Computed values

K2PdS2 (Cmc21) was studied in r2SCAN meta-GGA, where its incompressibility equals 37 GPa.

PbMn4Se2Te3 (I-4m2) was studied in DFT (PBEsol), where its enthalpy of formation equals 0.0 eV/atom.

Within r²SCAN+D3(BJ), tetragonal Cl5Rb2Tl (I4mm, tetragonal) is found to have a calculated Eg of 2.7 eV.

Al2SeSCl2 (Pm) was studied in r²SCAN+D4, where its threshold energy for strong absorption (10 per micrometer) equals 4.970 eV, its reflectivity R(λ = 589 nm) equals 12.10 %, its index of refraction at 589 nm equals 2.067, its extinction coefficient at 589 nm equals 0.000, its index of refraction at 193 nm equals 2.703 and its extinction coefficient at 193 nm equals 1.616.

Within PBEsol+D3, rhombohedral ordered Cd0.25Zn0.75O (R-3m, rhombohedral) (remark: doubtful: it includes the strain energy of another functional's geometry) is found to have an enthalpy of formation of -1.4 eV/atom.

Nb5MnIr4 (P4/mmm) was studied in PET-OMat-S (machine-learned potential), where its volume per atom equals 16 A^3/atom.

hexagonal Co6Ge6Ti (P6/mmm, hexagonal) (-2.25% uniaxial strain along [0001], other dimensions held) was studied in DFT (PBEsol), where its average DOS within approximately ±0.4 eV of the Fermi level equals 0.716 states/eV per atom, its E(ε) − E(0) equals 8.770 meV per atom and its uniaxial tensile stress (negative in compression) equals -10.46 GPa.

Within PET-OMAD-S+D3(BJ) (machine-learned potential), orthorhombic GeO4Sr2 (Fddd, orthorhombic) (+1.6% uniaxial strain along [100]) is found to have an E(ε) − E(0) of 1.464 meV per atom and a uniaxial tensile stress (negative in compression) of 1.890 GPa.

beta-O (R-3m, rhombohedral) was studied in N12, where its maximum local spin moment equals 0.843 μB.

Within HSE12s, orthorhombic Au2GaSn2 (Cmc21, orthorhombic) (-1.2% uniaxial strain along [010]) is found to have a calculated Eg of 0.0 eV.

monoclinic Au2Co2O6Te (C2/m, monoclinic) was studied in DFT (PBEsol), where its volume per atom equals 13 A^3/atom.

tetragonal CuHfPd (I4mm, tetragonal) (-1.5% biaxial strain in the (110) plane) was studied in MVS, where its average DOS within approximately ±0.2 eV of the Fermi level equals 0.357 states/eV per atom and its average vF equals 5.268 10⁵ m/s.

trigonal S7SeVZr3 (P3m1, trigonal) was studied in SevenNet-l3i5 (machine-learned potential) (remark: doubtful: it includes the strain energy of another functional's geometry), where its enthalpy of formation equals -1.3 eV/atom.

orthorhombic CaMgO6Sn2 (Pmn21, orthorhombic) was studied in B1WC, where its calculated Eg equals 3.8 eV.

Within r²SCAN+rVV10, rhombohedral AlGe2O6Ta (R-3, rhombohedral) (R-3 order with 100% unlike pairs) (remark: doubtful: it includes the strain energy of another functional's geometry) is found to have an enthalpy of formation of -2.4 eV/atom.

Within r2SCAN meta-GGA, orthorhombic B2Co (Pmmn, orthorhombic) is found to have an average DOS within approximately ±0.2 eV of the Fermi level of 0.623 states/eV per atom.